{"compound": "Ag2BiTlSe4", "space_group": "C2/m", "method": "r2SCAN", "average distance from the Tl site to its 6 nearest neighbors [Å]": 2.950}
{"compound": "Cl6 Ga1 Tl1", "space_group": "C2", "method": "HSE06+D3", "average distance from the Tl site to its 6 nearest neighbors [Å]": 2.590}